Simulation summary

CCSD(T)//ωB97X-D3(BJ) predicts that gaseous MoSCl (name: chlorosulfidomolybdenum) (remark: not checked against measurements; spin-contaminated) has an IE_v of 8.60 eV and an adiabatic ionisation potential (AIP) of 8.27 eV.
PBE0-D3(BJ)//ωB97X-D3(BJ) gives gaseous PbH4 (name: lead tetrahydride) (remark: not checked against measurements) an IE_v of 10.92 eV and an IE_ad (cation made up of loosely associated fragments) of 8.31 eV.
r2SCAN-D4//ωB97X-D3(BJ) predicts that gaseous Rh(C5Me5)(CO)2 (name: dicarbonyl(pentamethylcyclopentadienyl)rhodium) (remark: not checked against measurements) has an IE_v of 6.70 eV, an adiabatic ionisation potential (AIP) of 6.59 eV, an EA_ad of 0.59 eV and an anion VDE of 1.17 eV.
r2SCAN-D4//ωB97X-D3(BJ) predicts that gaseous C2HF3 (name: trifluoroethylene) (remark: this method's mean absolute error is over its lab check's limit) has an IE_v of 10.13 eV.
B2GP-PLYP-D3(BJ)//ωB97X-D3(BJ) gives gaseous GeOBr (name: bromooxogermanium) (remark: not checked against measurements) an IE_v of 10.32 eV, an ionization energy (adiabatic, cation rearranged) of 8.77 eV, a vertical electron affinity (VEA) of 3.27 eV, an EA_ad of 3.72 eV and an anion VDE of 4.14 eV.
r2SCAN-D4//ωB97X-D3(BJ) gives gaseous AsMe2 (name: dimethylarsenic) (remark: not checked against measurements) an IE_v of 8.09 eV, a vertical electron affinity (VEA) of 0.47 eV, an EA_ad of 0.57 eV and an anion VDE of 0.57 eV.
CCSD(T)//ωB97X-D3(BJ) gives gaseous ZnF2 (name: zinc difluoride) an IE_v of 13.98 eV.
B2GP-PLYP-D3(BJ)//ωB97X-D3(BJ) predicts that gaseous RuI(CO)2 (name: dicarbonyliodoruthenium) (remark: not checked against measurements) has an IE_v of 8.85 eV, an adiabatic ionisation potential (AIP) of 8.32 eV and an EA_ad of 3.17 eV.
B2GP-PLYP-D3(BJ)//ωB97X-D3(BJ) predicts that gaseous GaI2 (name: gallium diiodide) (remark: not checked against measurements) has an IE_v of 8.11 eV, an adiabatic ionisation potential (AIP) of 7.32 eV and an EA_ad of 3.08 eV.
r2SCAN-D4//ωB97X-D3(BJ) gives gaseous AlMe (name: methylaluminium) (remark: this method's mean absolute error is over its lab check's limit) an IE_v of 7.59 eV.
B2GP-PLYP-D3(BJ)//ωB97X-D3(BJ) predicts that gaseous Pb(OH)4 (name: tetrahydroxolead) (remark: not checked against measurements) has an IE_v of 11.19 eV, an adiabatic ionisation potential (AIP) of 10.30 eV, a vertical electron affinity (VEA) of 1.45 eV, an EA_ad of 2.27 eV and an anion VDE of 3.35 eV.
PBE0-D3(BJ)//ωB97X-D3(BJ) predicts that gaseous AlCl2(OSiMe3) (name: dichloro(trimethylsiloxo)aluminium) (remark: not checked against measurements) has an IE_v of 10.05 eV, an adiabatic ionisation potential (AIP) of 9.20 eV, an EA_ad of 1.12 eV and an anion VDE of 2.55 eV.
PBE0-D3(BJ)//ωB97X-D3(BJ) predicts that gaseous Ru(OAc)2 (name: bis(acetato)ruthenium) (remark: not checked against measurements) has an IE_v of 8.01 eV, an adiabatic ionisation potential (AIP) of 7.77 eV, a vertical electron affinity (VEA) of 0.87 eV, an EA_ad of 0.95 eV and an anion VDE of 1.07 eV.
PBE0-D3(BJ)//ωB97X-D3(BJ) gives gaseous GeMe2Cl (name: chlorodimethylgermanium) (remark: not checked against measurements) an IE_v of 7.99 eV, an adiabatic ionisation potential (AIP) of 6.92 eV, a vertical electron affinity (VEA) of 1.10 eV, an EA_ad of 1.91 eV and an anion VDE of 2.50 eV.
CCSD(T)//ωB97X-D3(BJ) gives gaseous YMe3 (name: trimethylyttrium) (remark: not checked against measurements) an IE_v of 8.57 eV, an adiabatic ionisation potential (AIP) of 7.83 eV, a vertical electron affinity (VEA) of 0.70 eV, an EA_ad of 0.86 eV and an anion VDE of 0.93 eV.
r2SCAN-D4//ωB97X-D3(BJ) gives gaseous Ir(NO) (name: nitrosyliridium) (remark: not checked against measurements; the double hybrid and the other functionals disagree; includes a large, rough spin-orbit shift) an IE_v of 8.31 eV and an adiabatic ionisation potential (AIP) of 8.24 eV.
r2SCAN-D4//ωB97X-D3(BJ) gives gaseous MoO2I2 (name: diiododioxomolybdenum) (remark: not checked against measurements) an IE_v of 9.72 eV, an adiabatic ionisation potential (AIP) of 9.82 eV and an EA_ad of 2.66 eV.
B2GP-PLYP-D3(BJ)//ωB97X-D3(BJ) predicts that gaseous SnH(SiH3) (name: hydrido(silyl)tin) (remark: not checked against measurements) has an IE_v of 8.37 eV, an ionization energy (adiabatic, cation rearranged) of 7.29 eV, a vertical electron affinity (VEA) of 1.42 eV, an EA_ad of 1.52 eV and an anion VDE of 1.58 eV.
B2GP-PLYP-D3(BJ)//ωB97X-D3(BJ) predicts that gaseous SnH2I2 (name: dihydridodiiodotin) (remark: not checked against measurements) has an IE_v of 9.34 eV, an adiabatic ionisation potential (AIP) of 9.02 eV and an EA_ad of 1.72 eV.
CCSD(T)//ωB97X-D3(BJ) predicts that gaseous SiMeEt (name: ethyl(methyl)silicon) (remark: not checked against measurements) has an IE_v of 8.19 eV, an adiabatic ionisation potential (AIP) of 7.74 eV, a vertical electron affinity (VEA) of 0.35 eV and an anion VDE of 0.55 eV.
ωB97M-V//ωB97X-D3(BJ) predicts that gaseous GeMe2Et (name: ethyldimethylgermanium) (remark: not checked against measurements) has an IE_v of 7.15 eV, an adiabatic ionisation potential (AIP) of 6.15 eV, a vertical electron affinity (VEA) of 0.53 eV, an EA_ad of 1.26 eV and an anion VDE of 1.75 eV.
r2SCAN-D4//ωB97X-D3(BJ) predicts that gaseous SiF3(SH) (name: trifluoro(sulfanyl)silane) (remark: not checked against measurements) has an IE_v of 11.02 eV, an adiabatic ionisation potential (AIP) of 10.52 eV, an adiabatic EA (anion relaxes to weakly associated fragments) of 0.24 eV and a vertical detachment energy of the anion (weakly bound fragments) of 3.24 eV.
r2SCAN-D4//ωB97X-D3(BJ) gives gaseous ScI2 (name: scandium diiodide) (remark: not checked against measurements) an IE_v of 7.06 eV, an adiabatic ionisation potential (AIP) of 6.70 eV and an EA_ad of 1.75 eV.
CCSD(T)//ωB97X-D3(BJ) gives gaseous TiF2 (name: titanium difluoride) an IE_v of 8.08 eV.
ωB97M-V//ωB97X-D3(BJ) gives gaseous SiF2Cl2 (name: dichlorodifluorosilane) an IE_v of 12.52 eV, an adiabatic ionisation potential (AIP) of 11.94 eV and an EA_ad of 0.45 eV.
ωB97M-V//ωB97X-D3(BJ) gives gaseous Ti(NHMe)4 (name: tetrakis(methylamido)titanium) (remark: not checked against measurements) an IE_v of 8.02 eV, an adiabatic ionisation potential (AIP) of 7.24 eV, an EA_ad of 0.33 eV and an anion VDE of 0.85 eV.
r2SCAN-D4//ωB97X-D3(BJ) predicts that gaseous CH2(SiMe3)2 (name: bis(trimethylsilyl)methane) (remark: this method's mean absolute error is over its lab check's limit) has an IE_v of 9.02 eV.
B2GP-PLYP-D3(BJ)//ωB97X-D3(BJ) predicts that gaseous C6F14 (name: perfluorohexane) has an IE_v of 12.42 eV and an adiabatic ionisation potential (AIP) of 11.75 eV.
CCSD(T)//ωB97X-D3(BJ) predicts that gaseous Co(OH)2 (name: dihydroxocobalt) (remark: not checked against measurements) has an IE_v of 9.82 eV and an adiabatic ionisation potential (AIP) of 9.39 eV.
PBE0-D3(BJ)//ωB97X-D3(BJ) predicts that gaseous Ga(tBu)2 (name: bis(tert-butyl)gallium) (remark: not checked against measurements) has an IE_v of 6.35 eV, an adiabatic ionisation potential (AIP) of 5.52 eV, a vertical electron affinity (VEA) of 0.66 eV, an EA_ad of 1.08 eV and an anion VDE of 1.34 eV.
B2GP-PLYP-D3(BJ)//ωB97X-D3(BJ) gives gaseous SrH (name: strontium monohydride) (remark: not checked against measurements) an IE_v of 5.32 eV, an adiabatic ionisation potential (AIP) of 5.28 eV, a vertical electron affinity (VEA) of 0.76 eV, an EA_ad of 0.79 eV and an anion VDE of 0.82 eV.
PBE0-D3(BJ)//ωB97X-D3(BJ) predicts that gaseous TeH(SiMe3) (name: hydrido(trimethylsilyl)tellurium) (remark: not checked against measurements) has an IE_v of 8.09 eV and an adiabatic ionisation potential (AIP) of 7.87 eV.